gaseous GaH3(PMe3), name: trihydrido(trimethylphosphine)gallium / ωB97M-V//ωB97X-D3(BJ) / energy change on geometry relaxation after vertical ionization of the neutral (cation breaks into loosely associated fragments): -1.94 eV